Simulation summary

Ti3GaN2 [P63/mmc] / r2SCAN+D3(BJ) / volume 11.6 Å3/atom